First-principles data

Formula & Case & Theory & Remark & Leaving-group distance d(Hf–N_lg) at the attacked Hf [Å] & r(Hf_attacked–H_mol) for the molecule's attacking atom [Å] & Interatomic distance between the reacting molecule's attacking H and the migrating H [Å] & Separation between the departing nitrogen and the hydrogen being transferred [Å] \\
\hline
a-Hf2Si2O5N2 & reaction Hf-N + H2 → Hf-H + H-N of one molecule with one Hf-N bond, transition state of attack on Hf (linked to 5 O, 3 N) with N leaving (linked to 2 Si, 2 Hf, at 90°/97°/129° to the bond), for one representative linkage of 2.41 Å & r²SCAN+rVV10 & a learned potential made the glass; other bonds change too; the attacked bond doesn't fully break; the product is barely a minimum & 2.52 & 2.32 & 0.99 & 1.24 \\